Q: What does PBEsol give for CsTiTe2 [C2/c] (remark: doubtful: the gap is so narrow that the bands may be inverted)?
A: The electron effective mass is 1.62 m_e.

Task: estimate the PBEsol result for Zn$_2$AgCuRb$_2$S$_4$ [#12].
Answer: electron effective mass 0.35 m_e

Q: What does HLE17 give for V$_2$MgCa$_2$O$_8$ [#166]?
A: The electron effective mass is 3.06 m_e.

Q: What does PBEsol give for Cs4Pb4I3Cl9 [Pm]?
A: The electron effective mass is 0.84 m_e.

Q: What does r2SCAN+D3(BJ) give for GeSbSe$_3$ [#148]?
A: The electron effective mass is 0.12 m_e.

Task: estimate the N12-SX result for CuMgP [#216].
Answer: electron effective mass 0.40 m_e

Task: estimate the PBEsol result for HgZn2Te3 [I-4m2].
Answer: electron effective mass 0.04 m_e

Q: What does PBEsol give for Ag3Cd2HgP3S12 [C2]?
A: The electron effective mass is 0.28 m_e.

Task: estimate the r2SCAN result for Au$_3$Rb$_2$CsSb$_2$ [#166] (remark: doubtful).
Answer: electron effective mass 0.34 m_e

Q: What does r2SCAN give for RuOsTe4 [P2/m]?
A: The electron effective mass is 0.71 m_e.

Task: estimate the LDA result for Cd$_2$Si$_2$As$_3$P [#5].
Answer: electron effective mass 0.06 m_e

Task: estimate the r2SCAN+D3(BJ) result for Sn6Se11S [Cm] (remark: doubtful).
Answer: electron effective mass 0.36 m_e